VN [P-6m2], Pt on V's site, rich limits set by the pure elements or spontaneous vacancies, ignoring other compounds by optB86b-vdW on r2SCAN geometries (remark: not checked against measurements) → solution energy of Pt under V-rich conditions, relative to bulk Pt 6.10 eV, solution energy of Pt under N-rich conditions, relative to bulk Pt 3.36 eV
N2TaTi [I4_1/amd], one H atom captured by the Ti monovacancy, H coordinated by 1 N, host N off-site, including the vacancy formation energy, μ_H from H2(g), μ_Ti of elemental Ti by r2SCAN+rVV10 on rescaled r2SCAN geometries (remark: not checked against measurements; the real crystal is probably full of vacancies, unlike this ideal one) → energy of solution ΔE_sol (ZPE not included) 1.97 eV, solution energy E_sol with r²SCAN ZPE 2.17 eV